[HSE06] Tl2Zn3S4 (space group Ibam): calculated least direct gap = 2.32 eV, calculated band gap with spin-orbit coupling = 2.09 eV